rev-vdW-DF2 gives H loss from adsorbed Mo(NH$_{3}$)Cl$_{3}$ to give Mo(NH$_{2}$)Cl$_{3}$* and H* on β-Mo$_{2}$N(001) with Mo/N termination a N-H distance in the transition state (breaking bond) of 1.30 Å, a magnitude of the transition state's imaginary frequency (rigid slab) of 1050 cm-1, a net Bader charge on the adsorbate in the transition state of -1.01 e and a zero-point correction to the forward barrier of -0.17 eV.